First-principles data

We ran r2SCAN+rVV10, for the best-conducting or the mean polarisation on cubic BiTe [Fm3̄m] and found that its lowest plasmon energy for the most conductive or the average polarisation is 5.50 eV.
When orthorhombic Ca₂Ga₂O₅ [Pbca] is calculated with DFT-HSE06, the computed minimum direct band gap is 4.91 eV, the calculated density is 4.32 g/cm^3 and the signed distance to the hull of all other phases (positive above) is 13 meV atom⁻¹.
We ran r2SCAN+rVV10 on tetragonal Cd₂ZnBe₇Te₁₀ [P4̄m2] and found that its calculated density is 5.35 g/cm^3, its signed distance to the hull of all other phases (positive above) is 36 meV atom⁻¹ and its energy of cohesion is 3.26 eV per atom.
We ran r2SCAN+rVV10 on orthorhombic ScIrTe [Pnma] and found that its calculated density is 10.32 g/cm^3, its signed distance to the hull of all other phases (positive above) is 308 meV atom⁻¹, its energy of cohesion is 5.55 eV per atom and its D(EF) is 0.15 per eV per atom.